{"compound": "SiC", "space_group": "P63mc", "system": "-0.5% biaxial strain in the (0001) plane", "method": "PBEsol", "strain along the (0001) plane normal [%]": 0.107}
{"compound": "nevskite (BiSe)", "space_group": "P-3m1", "system": "-1.5% biaxial strain in the (0001) plane", "method": "PBE+D3(BJ)", "strain along the (0001) plane normal [%]": 1.891}
{"compound": "wurtzite InAs", "space_group": "P63mc", "system": "-0.5% biaxial strain in the (0001) plane", "method": "PBEsol", "strain along the (0001) plane normal [%]": 0.285}
{"compound": "InAlO3", "space_group": "R32", "system": "-0.5% biaxial strain in the (0001) plane", "method": "PBEsol", "strain along the (0001) plane normal [%]": 0.402}
{"compound": "CaSrNF", "space_group": "R3m", "system": "+0.5% biaxial strain in the (0001) plane", "method": "PBEsol", "strain along the (0001) plane normal [%]": -0.345}
{"compound": "ordered WSe0.25Te1.75", "space_group": "P3m1", "system": "-1% biaxial strain in the (0001) plane", "method": "rev-vdW-DF2", "strain along the (0001) plane normal [%]": 0.486}
{"compound": "CaCuAlSb2", "space_group": "P3m1", "system": "-0.75% biaxial strain in the (0001) plane", "method": "PBEsol", "strain along the (0001) plane normal [%]": 0.642}
{"compound": "Zr4Al2CN", "space_group": "P-3m1", "system": "+1.2% biaxial strain in the (0001) plane", "method": "PBEsol", "strain along the (0001) plane normal [%]": -0.864}
{"compound": "HfMoN2", "space_group": "P-3m1", "system": "-4.5% biaxial strain in the (0001) plane", "method": "PBE", "strain along the (0001) plane normal [%]": 2.210}
{"compound": "CdZnSSe", "space_group": "R3m", "system": "+1% biaxial strain in the (0001) plane", "method": "PBEsol", "strain along the (0001) plane normal [%]": -0.728}
{"compound": "HfTa4W2C7", "space_group": "R3m", "system": "-0.75% biaxial strain in the (0001) plane", "method": "r2SCAN", "strain along the (0001) plane normal [%]": 0.642}
{"compound": "InGaZnO4", "space_group": "R3m", "system": "-1.5% biaxial strain in the (0001) plane", "method": "PBE", "strain along the (0001) plane normal [%]": 1.393}
{"compound": "MnBi", "space_group": "P6_3/mmc", "system": "-1.2% biaxial strain in the (0001) plane", "method": "PBEsol", "strain along the (0001) plane normal [%]": 1.070}
{"compound": "ordered PtSe1.5Te0.5", "space_group": "P-3m1", "system": "-2% biaxial strain in the (0001) plane", "method": "r2SCAN+D3(BJ)", "strain along the (0001) plane normal [%]": 6.076}
{"compound": "TaSi5C6", "space_group": "P3m1", "system": "+1% biaxial strain in the (0001) plane", "method": "PBE", "strain along the (0001) plane normal [%]": -0.311}
{"compound": "wurtzite GaAs", "space_group": "P6_3mc", "system": "+3% biaxial strain in the (0001) plane", "method": "PBE", "strain along the (0001) plane normal [%]": -0.905}